We ran BEEF-vdW, on RPBE's structures on the (010) facet of Hf₃BN₂ [No. 71] and found that its CO adsorption energy (BEEF-vdW) is -1.42 eV. We ran BEEF-vdW, on RPBE's structures on the (0001) facet of Nb₃P₂N₂ [No. 187] (slab: large) and found that its CO adsorption energy (BEEF-vdW) is -1.15 eV. When the (001) facet of BaRuIrAs₂ [No. 119] (slab: large) is calculated with BEEF-vdW, on RPBE's structures, the CO adsorption energy (BEEF-vdW) is -0.54 eV. We ran BEEF-vdW, on RPBE's structures on the (111) surface of ZrTaBC [Cmcm] (slab: large) and found that its CO adsorption energy (BEEF-vdW) is -1.75 eV. When the (0001) facet of Ti₂P₃ [No. 194] (slab: large) is calculated with BEEF-vdW, on RPBE's structures, the CO adsorption energy (BEEF-vdW) is -0.22 eV. When the (001) surface of KTi4O4N2 [P21/m] (slab: large) is calculated with BEEF-vdW, on RPBE's structures, the CO adsorption energy (BEEF-vdW) is -0.33 eV. When the (0001) facet of TiAgB [No. 164] (slab: large) is calculated with BEEF-vdW, on RPBE's structures, the CO adsorption energy (BEEF-vdW) is -0.28 eV. We ran BEEF-vdW, on RPBE's structures on the (001) facet of CsRuIr₂As₃ [No. 22] (slab: large) (remark: relaxed again to a volume 8% larger than its try's) and found that its CO adsorption energy (BEEF-vdW) is -0.32 eV.